First-principles data

Mn21Mo2C6 (space group Fm-3m) by r²SCAN => elastic stiffness C11 300 GPa, elastic stiffness C12 80.6 GPa, elastic stiffness C44 117 GPa
V4O5F7 (space group P1) by r²SCAN+U => elastic stiffness C45 -2.1 GPa, elastic stiffness C46 0.5 GPa, elastic stiffness C56 21.0 GPa
K4SiS4 (space group P42/nmc) by r²SCAN+rVV10 => elastic stiffness C11 38.7 GPa, elastic stiffness C12 25.7 GPa, elastic stiffness C13 16.1 GPa, elastic stiffness C33 39.8 GPa, elastic stiffness C44 8.6 GPa, elastic stiffness C66 23.4 GPa
PdIrB (space group P21/m) by r²SCAN => elastic stiffness C44 9.1 GPa, elastic stiffness C55 54.6 GPa, elastic stiffness C66 168 GPa, elastic stiffness C15 10.9 GPa, elastic stiffness C25 51.1 GPa, elastic stiffness C35 -39.2 GPa
TiRh4Al5 (space group P4/mmm) by r²SCAN => elastic stiffness C11 325 GPa, elastic stiffness C12 106 GPa, elastic stiffness C13 132 GPa, elastic stiffness C33 236 GPa, elastic stiffness C44 125 GPa, elastic stiffness C66 109 GPa
AlScBa2S5 (space group Cmc21) by r²SCAN+rVV10 => elastic stiffness C44 20.4 GPa, elastic stiffness C55 41.0 GPa, elastic stiffness C66 33.9 GPa
NiSiB2O6 (space group R-3) by r²SCAN+U => elastic stiffness C11 508 GPa, elastic stiffness C12 140 GPa, elastic stiffness C13 91.6 GPa, elastic stiffness C33 284 GPa, elastic stiffness C44 85.2 GPa, elastic stiffness C14 20.6 GPa
Ni(N2H5)2(SO4)2 (space group P-1) by r²SCAN+U+rVV10 => elastic stiffness C24 -3.7 GPa, elastic stiffness C25 1.5 GPa, elastic stiffness C26 13.9 GPa, elastic stiffness C34 -1.0 GPa, elastic stiffness C35 2.8 GPa, elastic stiffness C36 -1.7 GPa
KSbSe2 (space group P-1) by r²SCAN+rVV10 => elastic stiffness C44 8.8 GPa, elastic stiffness C55 7.7 GPa, elastic stiffness C66 8.3 GPa, elastic stiffness C14 -0.4 GPa, elastic stiffness C15 0.4 GPa, elastic stiffness C16 -0.2 GPa
MnSb4SeS6 (space group C2/m) by r²SCAN+rVV10 => elastic stiffness C46 -2.2 GPa
Ba2SnAs2 (space group P21/c) by r²SCAN+rVV10 => elastic stiffness C44 17.9 GPa, elastic stiffness C55 19.9 GPa, elastic stiffness C66 29.8 GPa, elastic stiffness C15 1.2 GPa, elastic stiffness C25 -8.6 GPa, elastic stiffness C35 12.8 GPa
Rb4H4Te2O10·10H2O (space group P-1) by r²SCAN => elastic stiffness C45 0.3 GPa, elastic stiffness C46 -0.5 GPa, elastic stiffness C56 -0.5 GPa
BiCa8Sb5 (space group I-4) by r²SCAN+rVV10 => elastic stiffness C11 79.5 GPa, elastic stiffness C12 23.7 GPa, elastic stiffness C13 22.4 GPa, elastic stiffness C33 84.8 GPa, elastic stiffness C44 17.1 GPa, elastic stiffness C66 14.6 GPa
HfTaNiSi2 (space group C2/m) by r²SCAN => elastic stiffness C46 14.2 GPa
lead bromide iodide (space group Pnma) by r²SCAN+rVV10 => elastic stiffness C44 19.3 GPa, elastic stiffness C55 10.4 GPa, elastic stiffness C66 9.0 GPa
C14H28CuN2O12S2 (space group P-1) by r²SCAN+rVV10 => elastic stiffness C45 -0.6 GPa, elastic stiffness C46 -0.7 GPa, elastic stiffness C56 0.9 GPa
SrTiAs2O8 (space group C2/m) by r²SCAN => elastic stiffness C46 -15.5 GPa
NiMg2Ba (space group Cmcm) by r²SCAN => elastic stiffness C11 54.8 GPa, elastic stiffness C12 21.4 GPa, elastic stiffness C13 30.5 GPa, elastic stiffness C22 37.7 GPa, elastic stiffness C23 16.2 GPa, elastic stiffness C33 55.0 GPa
KUTaS6 (space group P312) by r²SCAN+rVV10 => elastic stiffness C11 74.0 GPa, elastic stiffness C12 44.6 GPa, elastic stiffness C13 16.8 GPa, elastic stiffness C33 15.2 GPa, elastic stiffness C44 10.6 GPa, elastic stiffness C15 7.5 GPa
RuCoBaO5 (space group P-1) by r²SCAN+U => elastic stiffness C24 16.5 GPa, elastic stiffness C25 24.8 GPa, elastic stiffness C26 -19.6 GPa, elastic stiffness C34 -45.0 GPa, elastic stiffness C35 16.0 GPa, elastic stiffness C36 -11.0 GPa
Mg2CrN3 (space group Cmc21) by r²SCAN => elastic stiffness C11 256 GPa, elastic stiffness C12 117 GPa, elastic stiffness C13 113 GPa, elastic stiffness C22 248 GPa, elastic stiffness C23 122 GPa, elastic stiffness C33 86.6 GPa
Cu2Pd4Ca (space group I4/mmm) by r²SCAN => elastic stiffness C11 157 GPa, elastic stiffness C12 128 GPa, elastic stiffness C13 90.0 GPa, elastic stiffness C33 222 GPa, elastic stiffness C44 29.8 GPa, elastic stiffness C66 40.9 GPa
Ag4Ga (space group I4/m) by r²SCAN => elastic stiffness C16 -15.3 GPa
CoTaTe2 (space group P21/c) by r²SCAN+rVV10 => elastic stiffness C46 -18.9 GPa
Co5Fe2 (space group P-1) by r²SCAN => elastic stiffness C45 24.2 GPa, elastic stiffness C46 -34.5 GPa, elastic stiffness C56 0.5 GPa
SrSn(PO4)2 (space group C2/c) by r²SCAN => elastic stiffness C11 97.0 GPa, elastic stiffness C12 52.9 GPa, elastic stiffness C13 31.6 GPa, elastic stiffness C22 205 GPa, elastic stiffness C23 66.1 GPa, elastic stiffness C33 134 GPa
Au3Ag2Pt2 (space group C2/m) by r²SCAN => elastic stiffness C46 -6.3 GPa
SnIn4Rh5 (space group P4/mmm) by r²SCAN => elastic stiffness C11 250 GPa, elastic stiffness C12 109 GPa, elastic stiffness C13 150 GPa, elastic stiffness C33 201 GPa, elastic stiffness C44 71.0 GPa, elastic stiffness C66 65.3 GPa
Pb3Sr2 (space group P4/mbm) by r²SCAN => elastic stiffness C11 49.8 GPa, elastic stiffness C12 37.8 GPa, elastic stiffness C13 17.6 GPa, elastic stiffness C33 64.8 GPa, elastic stiffness C44 20.2 GPa, elastic stiffness C66 15.6 GPa
GaLa4Se3 (space group Pm-3m) by r²SCAN+rVV10 => elastic stiffness C11 167 GPa, elastic stiffness C12 19.2 GPa, elastic stiffness C44 25.0 GPa
GaSeF (space group Pnnm) by r²SCAN+rVV10 => elastic stiffness C44 17.5 GPa, elastic stiffness C55 38.0 GPa, elastic stiffness C66 17.4 GPa
Mo5Ta (space group C2/m) by r²SCAN => elastic stiffness C46 0.7 GPa